Computed values

optB88-vdW gives NiAs-type PtSn (space group P6$_3$/mmc, No. 194) (-2% [11-20] uniaxial strain) a min. optical phonon freq. at Γ (imag. as negative) of 63.56 cm-1. PBE gives rhombohedral Cs1 F6 Sb1 (space group R-3, No. 148) a min. optical phonon freq. at Γ (imag. as negative) of 31.27 cm-1.